| Formula | Case | Method | Remark | log₁₀ of the reaction probability per gas-surface collision at 300 °C, without blocking by the layer |
|---|---|---|---|---|
| the reaction Si2H6* → SiH3SiH2* + H* on Ru(10-15) precovered with 8.9 O per nm² | 1.35 nm² cell | harmonic transition-state theory on RPBE//rev-vdW-DF2 | the search may have missed a lower arrangement of the layer; the barrier may be too low, as DFT didn't follow the whole path | -4.2 |